Relaxed structures from a DFT study of Rh(MeCp)(chd) adsorbed on Rh(211) precovered with 7.9 NH per nm²

They can include metastable forms and reference structures, such as a clean host or a free molecule. Learned potentials proposed many of the starting structures, and made any amorphous part.

A slab (C12H29N14Rh121), relaxed in rev-vdW-DF2 with the first 60 atoms held:
176
Lattice="13.4753 0 0 -2.6951 13.2031 0 0 0 27.5" pbc="T T F"
Rh 6.738 0 6
Rh -0.27 1.32 6
Rh 6.199 2.641 6
Rh -0.808 3.961 6
Rh 5.66 5.281 6
Rh -1.347 6.601 6
Rh 5.121 7.922 6
Rh -1.887 9.242 6
Rh 4.582 10.562 6
Rh -2.426 11.883 6
Rh 2.156 0.44 6.778
Rh 8.624 1.76 6.778
Rh 1.617 3.081 6.778
Rh 8.085 4.401 6.778
Rh 1.078 5.721 6.778
Rh 7.546 7.042 6.778
Rh 0.539 8.362 6.778
Rh 7.007 9.682 6.778
Rh 0 11.002 6.778
Rh 6.468 12.323 6.778
Rh 11.05 0.88 7.556
Rh 4.043 2.2 7.556
Rh 10.511 3.521 7.556
Rh 3.504 4.841 7.556
Rh 9.972 6.161 7.556
Rh 2.965 7.482 7.556
Rh 9.433 8.802 7.556
Rh 2.426 10.122 7.556
Rh 8.894 11.443 7.556
Rh 1.887 12.763 7.556
Rh 0 0 8.334
Rh 6.468 1.32 8.334
Rh -0.539 2.641 8.334
Rh 5.929 3.961 8.334
Rh -1.078 5.281 8.334
Rh 5.39 6.601 8.334
Rh -1.617 7.922 8.334
Rh 4.851 9.242 8.334
Rh -2.156 10.562 8.334
Rh 4.312 11.883 8.334
Rh 8.894 0.44 9.112
Rh 1.887 1.76 9.112
Rh 8.355 3.081 9.112
Rh 1.347 4.401 9.112
Rh 7.816 5.721 9.112
Rh 0.808 7.042 9.112
Rh 7.277 8.362 9.112
Rh 0.27 9.682 9.112
Rh 6.738 11.002 9.112
Rh -0.269 12.323 9.112
Rh 4.312 0.88 9.89
Rh 10.78 2.2 9.89
Rh 3.773 3.521 9.89
Rh 10.241 4.841 9.89
Rh 3.234 6.161 9.89
Rh 9.702 7.482 9.89
Rh 2.695 8.802 9.89
Rh 9.163 10.122 9.89
Rh 2.156 11.443 9.89
Rh 8.624 12.763 9.89
Rh 5.652 5.277 10.635
Rh 12.12 6.6 10.631
Rh 6.729 0 10.658
Rh 13.197 1.317 10.651
Rh 6.188 2.645 10.668
Rh 12.652 3.956 10.666
Rh 5.106 7.914 10.67
Rh 11.57 9.238 10.674
Rh 4.554 10.554 10.658
Rh 11.036 11.886 10.659
Rh 2.124 0.43 11.435
Rh 8.629 1.765 11.397
Rh 1.598 3.082 11.418
Rh 8.068 4.386 11.45
Rh 1.061 5.721 11.421
Rh 7.531 7.039 11.419
Rh 0.532 8.372 11.422
Rh 7.002 9.681 11.411
Rh -0.006 10.986 11.418
Rh 6.44 12.334 11.438
Rh 9.971 6.16 12.146
Rh 11.022 0.885 12.172
Rh 4.045 2.205 12.161
Rh 10.513 3.519 12.183
Rh 3.478 4.84 12.153
Rh 2.992 7.499 12.183
Rh 9.443 8.8 12.173
Rh 8.874 11.437 12.152
Rh 1.906 12.746 12.188
Rh 2.424 10.118 12.266
Rh 6.39 1.303 13.007
Rh -1.076 5.287 13.041
Rh 4.854 9.228 13.002
Rh 4.285 11.841 12.993
Rh -0.521 2.653 13.054
Rh 5.888 3.989 13.059
Rh 5.387 6.603 13.07
Rh -1.598 7.933 13.066
Rh -2.117 10.55 13.066
Rh 10.755 13.197 13.12
Rh 1.938 1.798 13.72
Rh 7.848 5.731 13.739
Rh 0.881 7.074 13.68
Rh 7.252 8.366 13.721
Rh 6.685 10.996 13.717
Rh -0.181 12.298 13.707
Rh 8.843 0.391 13.849
Rh 8.307 3.087 13.812
Rh 1.286 4.402 13.795
Rh 0.284 9.679 13.779
Rh 4.322 0.909 14.55
N 11.699 6.498 14.537
N 12.774 1.344 14.59
N 7.419 1.515 14.634
N 5.186 5.195 14.573
N 10.628 11.69 14.575
Rh 10.89 2.201 14.713
Rh 3.807 3.563 14.719
Rh 10.324 4.899 14.707
Rh 3.277 6.129 14.654
Rh 9.775 7.486 14.713
Rh 9.201 10.156 14.704
Rh 2.802 8.848 14.821
Rh 8.733 12.747 14.844
Rh 2.286 11.431 14.854
H -1.135 6.558 15.336
H -0.097 1.456 15.414
N 2.943 1.973 15.441
N 9.468 3.319 15.414
H 5.792 5.315 15.394
N 1.835 7.247 15.373
N 8.295 8.566 15.371
N 7.664 11.191 15.421
H -2.231 11.887 15.373
N 0.783 12.547 15.396
N 9.951 0.64 15.507
N 2.284 4.604 15.478
N 8.803 5.929 15.473
H 7.068 1.47 15.602
H 5.379 9.355 15.666
H 4.866 11.962 15.711
C 4.417 9.765 15.98
C 4.127 11.211 16.002
H 1.487 7.069 16.32
H 7.898 8.482 16.315
H 0.401 12.577 16.348
H 2.574 1.891 16.398
H 9.073 3.225 16.358
H 1.898 4.538 16.43
H 8.423 5.846 16.426
Rh 0.819 9.779 16.428
H -1.992 10.373 16.402
H 7.244 11.103 16.357
H 9.545 0.588 16.451
H -1.393 7.955 16.456
C 3.503 9.127 16.879
C 3.064 11.443 16.939
H 5.75 0.404 17.083
C -0.873 8.646 17.119
C -1.213 10.033 17.086
H 3.66 8.137 17.312
C 2.64 10.145 17.5
C 2.866 12.719 17.706
H -0.583 11.955 17.818
H 0.574 7.273 17.938
C -0.428 10.872 17.924
C 0.196 8.303 17.989
H 1.843 12.806 18.103
H 2.43 10.087 18.571
H 3.552 12.74 18.572
C -0.043 10.435 19.319
C 0.301 8.933 19.361
H 0.808 11.039 19.675
H 1.313 8.773 19.767
H -0.38 8.398 20.048
H -0.876 10.662 20.01

A slab (C12H29N14Rh121), relaxed in rev-vdW-DF2 with the first 60 atoms held:
176
Lattice="13.4753 0 0 -2.6951 13.2031 0 0 0 27.5" pbc="T T F"
Rh 6.738 0 6
Rh -0.27 1.32 6
Rh 6.199 2.641 6
Rh -0.808 3.961 6
Rh 5.66 5.281 6
Rh -1.347 6.601 6
Rh 5.121 7.922 6
Rh -1.887 9.242 6
Rh 4.582 10.562 6
Rh -2.426 11.883 6
Rh 2.156 0.44 6.778
Rh 8.624 1.76 6.778
Rh 1.617 3.081 6.778
Rh 8.085 4.401 6.778
Rh 1.078 5.721 6.778
Rh 7.546 7.042 6.778
Rh 0.539 8.362 6.778
Rh 7.007 9.682 6.778
Rh 0 11.002 6.778
Rh 6.468 12.323 6.778
Rh 11.05 0.88 7.556
Rh 4.043 2.2 7.556
Rh 10.511 3.521 7.556
Rh 3.504 4.841 7.556
Rh 9.972 6.161 7.556
Rh 2.965 7.482 7.556
Rh 9.433 8.802 7.556
Rh 2.426 10.122 7.556
Rh 8.894 11.443 7.556
Rh 1.887 12.763 7.556
Rh 0 0 8.334
Rh 6.468 1.32 8.334
Rh -0.539 2.641 8.334
Rh 5.929 3.961 8.334
Rh -1.078 5.281 8.334
Rh 5.39 6.601 8.334
Rh -1.617 7.922 8.334
Rh 4.851 9.242 8.334
Rh -2.156 10.562 8.334
Rh 4.312 11.883 8.334
Rh 8.894 0.44 9.112
Rh 1.887 1.76 9.112
Rh 8.355 3.081 9.112
Rh 1.347 4.401 9.112
Rh 7.816 5.721 9.112
Rh 0.808 7.042 9.112
Rh 7.277 8.362 9.112
Rh 0.27 9.682 9.112
Rh 6.738 11.002 9.112
Rh -0.269 12.323 9.112
Rh 4.312 0.88 9.89
Rh 10.78 2.2 9.89
Rh 3.773 3.521 9.89
Rh 10.241 4.841 9.89
Rh 3.234 6.161 9.89
Rh 9.702 7.482 9.89
Rh 2.695 8.802 9.89
Rh 9.163 10.122 9.89
Rh 2.156 11.443 9.89
Rh 8.624 12.763 9.89
Rh 6.737 0.003 10.627
Rh 12.652 3.959 10.641
Rh 11.587 9.236 10.622
Rh 13.188 1.325 10.679
Rh 6.189 2.646 10.668
Rh 5.643 5.279 10.651
Rh -1.341 6.601 10.65
Rh 5.103 7.917 10.68
Rh 4.571 10.562 10.669
Rh 11.039 11.881 10.661
Rh 2.154 0.444 11.384
Rh 8.606 1.765 11.421
Rh 8.075 4.405 11.424
Rh 1.051 5.72 11.438
Rh 7.53 7.04 11.41
Rh 0.524 8.359 11.429
Rh 7 9.683 11.388
Rh -0.024 11.001 11.403
Rh 6.45 12.302 11.45
Rh 1.59 3.057 11.461
Rh 11.054 0.876 12.178
Rh 4.051 2.216 12.169
Rh 10.48 3.526 12.162
Rh 3.478 4.83 12.18
Rh 9.979 6.16 12.161
Rh 2.967 7.475 12.193
Rh 9.403 8.796 12.175
Rh 2.437 10.116 12.158
Rh 8.892 11.446 12.177
Rh 1.857 12.764 12.172
Rh 6.489 1.327 13.018
Rh -1.605 7.92 13.018
Rh -2.141 10.517 13.003
Rh 4.298 11.918 13.017
Rh 12.88 2.666 13.074
Rh 5.884 3.922 13.123
Rh 12.377 5.293 13.085
Rh 5.321 6.576 13.104
Rh 4.769 9.219 13.075
Rh 10.711 13.182 13.056
Rh 8.916 0.457 13.717
Rh 1.338 4.39 13.747
Rh 7.267 8.384 13.741
Rh 0.288 9.74 13.73
Rh -0.286 12.318 13.738
Rh 8.297 3.07 13.774
Rh 7.842 5.765 13.806
Rh 0.737 7.052 13.778
Rh 1.831 1.723 13.902
Rh 6.67 10.98 13.923
Rh 4.393 0.874 14.523
N 6.045 5.355 14.483
Rh 9.755 7.535 14.528
Rh 9.23 10.113 14.532
Rh 2.187 11.489 14.535
Rh 3.739 3.484 14.599
N 12.157 3.892 14.582
Rh 3.159 6.186 14.601
Rh 2.628 8.837 14.61
N 11.019 9.129 14.603
Rh 8.616 12.759 14.592
N 3.465 13.068 14.603
N 1 0.105 14.675
Rh 10.772 2.252 14.698
Rh 10.254 4.861 14.708
N 5.849 9.349 14.693
N 9.921 0.654 15.43
H -0.733 4.01 15.419
H -1.834 9.232 15.414
N 1.273 10.04 15.444
H 4.078 13.193 15.418
N 3.061 1.872 15.499
N 9.267 3.309 15.475
N 2.372 4.604 15.457
H 5.748 5.307 15.466
N 8.897 6.081 15.474
N 1.783 7.286 15.457
N 7.918 11.156 15.504
H 0.697 0.03 15.662
H 5.504 9.228 15.655
H 9.51 0.576 16.37
H 2.687 1.683 16.441
H 0.508 2.335 16.377
H 8.862 3.224 16.416
H 1.972 4.518 16.401
H 8.484 6.011 16.411
H 1.399 7.208 16.408
H 0.865 10.013 16.388
H -1.306 11.328 16.371
H 7.55 11.047 16.458
H 11.938 0.989 17.105
H 0.841 12.74 17.173
C 0.295 2.163 17.438
C -1.086 11.616 17.4
H 9.858 10.505 17.55
C 12.62 1.414 17.847
C 0.042 12.383 17.824
H 2.172 2.891 18.24
Rh 0.9 0.364 18.396
C 1.182 2.504 18.515
C 10.332 10.5 18.544
C -1.896 11.327 18.541
H 10.559 9.45 18.797
C 12.566 1.142 19.251
H 9.607 10.867 19.286
C -0.034 12.524 19.254
H 11.836 0.391 19.576
H 0.373 4.107 19.71
C -1.22 11.875 19.695
C 0.634 3.037 19.825
H 0.69 13.035 19.884
C 12.882 2.219 20.269
H 11.999 2.873 20.402
H 1.424 2.995 20.59
H -1.567 11.799 20.724
H 13.065 1.748 21.247

A slab (C12H29N14Rh121), relaxed in rev-vdW-DF2 with the first 60 atoms held:
176
Lattice="13.4753 0 0 -2.6951 13.2031 0 0 0 27.5" pbc="T T F"
Rh 6.738 0 6
Rh -0.27 1.32 6
Rh 6.199 2.641 6
Rh -0.808 3.961 6
Rh 5.66 5.281 6
Rh -1.347 6.601 6
Rh 5.121 7.922 6
Rh -1.887 9.242 6
Rh 4.582 10.562 6
Rh -2.426 11.883 6
Rh 2.156 0.44 6.778
Rh 8.624 1.76 6.778
Rh 1.617 3.081 6.778
Rh 8.085 4.401 6.778
Rh 1.078 5.721 6.778
Rh 7.546 7.042 6.778
Rh 0.539 8.362 6.778
Rh 7.007 9.682 6.778
Rh 0 11.002 6.778
Rh 6.468 12.323 6.778
Rh 11.05 0.88 7.556
Rh 4.043 2.2 7.556
Rh 10.511 3.521 7.556
Rh 3.504 4.841 7.556
Rh 9.972 6.161 7.556
Rh 2.965 7.482 7.556
Rh 9.433 8.802 7.556
Rh 2.426 10.122 7.556
Rh 8.894 11.443 7.556
Rh 1.887 12.763 7.556
Rh 0 0 8.334
Rh 6.468 1.32 8.334
Rh -0.539 2.641 8.334
Rh 5.929 3.961 8.334
Rh -1.078 5.281 8.334
Rh 5.39 6.601 8.334
Rh -1.617 7.922 8.334
Rh 4.851 9.242 8.334
Rh -2.156 10.562 8.334
Rh 4.312 11.883 8.334
Rh 8.894 0.44 9.112
Rh 1.887 1.76 9.112
Rh 8.355 3.081 9.112
Rh 1.347 4.401 9.112
Rh 7.816 5.721 9.112
Rh 0.808 7.042 9.112
Rh 7.277 8.362 9.112
Rh 0.27 9.682 9.112
Rh 6.738 11.002 9.112
Rh -0.269 12.323 9.112
Rh 4.312 0.88 9.89
Rh 10.78 2.2 9.89
Rh 3.773 3.521 9.89
Rh 10.241 4.841 9.89
Rh 3.234 6.161 9.89
Rh 9.702 7.482 9.89
Rh 2.695 8.802 9.89
Rh 9.163 10.122 9.89
Rh 2.156 11.443 9.89
Rh 8.624 12.763 9.89
Rh 6.196 2.635 10.625
Rh 5.646 5.266 10.649
Rh -1.888 9.249 10.645
Rh 11.048 11.882 10.614
Rh 13.198 1.318 10.652
Rh -0.81 3.967 10.665
Rh -1.345 6.603 10.656
Rh 5.102 7.919 10.665
Rh 4.569 10.567 10.67
Rh 4.022 13.188 10.688
Rh 2.14 0.457 11.439
Rh 8.6 1.746 11.419
Rh 1.618 3.093 11.416
Rh 8.06 4.398 11.425
Rh 1.076 5.725 11.439
Rh 7.529 7.037 11.401
Rh 0.546 8.356 11.408
Rh 6.986 9.675 11.397
Rh -0.016 10.992 11.439
Rh 6.44 12.303 11.423
Rh 11.043 0.872 12.151
Rh 4.031 2.208 12.158
Rh 10.499 3.516 12.174
Rh 3.497 4.858 12.197
Rh 9.956 6.16 12.175
Rh 2.943 7.489 12.216
Rh 9.39 8.798 12.187
Rh 2.457 10.114 12.196
Rh 8.843 11.426 12.173
Rh 1.913 12.756 12.171
Rh 12.844 2.601 13.008
Rh 5.935 3.957 13.046
Rh 12.3 5.278 13.038
Rh 5.383 6.574 13.008
Rh 11.761 7.93 12.977
Rh 11.281 10.609 13.002
Rh 10.766 13.177 12.984
Rh 6.481 1.3 13.051
Rh 4.861 9.213 13.074
Rh 4.348 11.875 13.253
Rh 8.943 0.413 13.724
Rh 8.368 3.072 13.73
Rh 7.249 8.363 13.7
Rh -0.266 12.349 13.704
Rh 7.769 5.742 13.755
Rh 0.184 9.72 13.78
Rh 6.726 10.925 13.804
Rh 1.848 1.704 13.864
Rh 1.272 4.378 14.025
Rh 0.708 7.09 14.155
N 5.795 2.551 14.546
Rh 8.695 12.705 14.52
Rh 4.399 0.922 14.642
Rh 10.774 2.16 14.591
Rh 10.202 4.843 14.566
Rh 3.358 6.232 14.591
Rh 9.662 7.517 14.581
Rh 9.196 10.1 14.572
Rh 2.181 11.496 14.631
N 10.47 11.726 14.591
N 0.382 2.71 14.66
Rh 3.914 3.54 14.684
N -0.205 5.466 14.722
N -0.797 8.266 14.663
Rh 2.88 8.941 14.782
N 10.015 0.533 15.418
H 6.375 2.675 15.386
N 9.409 3.274 15.446
N 8.836 5.957 15.429
Rh 5.378 7.905 15.405
N 1.28 9.943 15.394
H -2.388 11.859 15.403
N 0.737 12.594 15.389
N 2.985 1.991 15.507
N 2.596 4.694 15.501
C 4.666 11.924 15.486
H -0.018 2.574 15.6
H -0.654 5.313 15.638
N 2.086 7.342 15.602
H -1.297 8.329 15.565
H 4.84 12.996 15.649
C 5.805 10.991 15.691
H 6.219 5.509 15.981
N 9.794 8.878 15.973
C 3.489 11.393 16.225
H 6.679 11.408 16.218
H 9.594 0.426 16.351
H 9.024 3.202 16.398
H 8.472 5.795 16.378
C 5.256 9.764 16.363
H 0.936 9.902 16.363
H 0.379 12.59 16.353
H 2.622 1.915 16.467
H 2.305 4.67 16.489
C 3.781 9.934 16.464
H 1.919 7.224 16.613
C 5.854 6.213 16.738
H 7.609 7.484 16.669
H 9.184 8.834 16.807
C 6.627 7.332 17.122
H 5.595 0.038 17.212
H 5.752 9.604 17.324
H 4.376 4.749 17.405
H 3.302 9.494 17.352
C 3.058 12.177 17.453
C 4.829 5.713 17.655
H 2.126 11.779 17.888
H 3.838 12.106 18.235
C 6.505 7.826 18.546
H 6.872 8.86 18.66
C 4.48 6.365 18.783
H 4.451 8.506 18.761
H 7.2 7.202 19.146
C 5.095 7.688 19.136
H 3.723 5.945 19.451
H 5.131 7.819 20.23
